Computed values

Calculations on Cs3KRb2O6 (Imm2, no. 44) ((001) biaxial strain, ε∥ = +2.4%, ε⊥ = 0) with HSE06 hybrid DFT yield a mean nearest-neighbour (NN) spacing of 2.186 angstrom, a distance from rubidium to the closest atom in its first coordination shell of 2.837 angstrom and a maximum first-shell bond length around rubidium of 3.191 angstrom.
With SevenNet-0 (machine-learned potential), we obtain for CdSnO2 (Pmn21) a formation energy from the elements of -1.04 eV/atom.
With optB88-vdW, we obtain for PbO2 (I41/amd, no. 141) (ε_biax = +3% in the (100) plane) an electronic density of states near the Fermi level (within about 0.2 eV) of 0.678 states/eV per atom.
With GW (G0W0@r2SCAN), we obtain for BaSrScBiO6 (R3) a calculated minimum direct band gap of 4.196 eV.
With GGA-PBEsol, we obtain for Sc4RhCo2Hg (R-3m) (+1.2% biaxial strain in the (0001) plane) an electronic density of states near the Fermi level (within about 0.2 eV) of 0.651 states/eV per atom, a spin polarisation of the electronic states near the Fermi level of -4.57 %, a largest local magnetic moment (spin contribution) of 0.482 μB, a total energy per atom referenced to zero strain of 2.651 meV per atom and an average of the two in-plane principal stresses (tension taken as positive) of 2.076 GPa.
With r2SCAN meta-GGA, we obtain for ordered Mg0.125Hg0.5Zn0.375S (P3m1, no. 156) a formation energy from the elements of -0.64 eV/atom.
Calculations on CrPt5 (Pm) with HSE03 yield a net magnetization of 0.00 Bohr magnetons per atom.
Calculations on ZrMoSi (Pnma, no. 62) (ε_biax = -0.75% in the (001) plane) with r2SCAN meta-GGA yield a maximum first-shell bond length around zirconium of 3.084 angstrom and an out-of-plane strain normal to (001) of 0.465 %.